hybrid DFT (HSE06) run on nickel(II) tungstate (NiWO4) (space group P2/c, No. 13), ↑↑↓↓ spin order finished: magnetization M = 0.00 μ_B/atom